DFT results

Compound; Space group; Method; Total DOS at the Fermi energy calculated with SOC [per eV per atom]
Ba₈Au₃N; C222; r²SCAN; 0.68
ScMgAu₂Ga₂; P3̄m1; r²SCAN; 0.35
Sr2PtGaN; P21/m; r²SCAN; 0.31
Y6Sb3TeSe2; C2/m; r2SCAN+rVV10; 0.36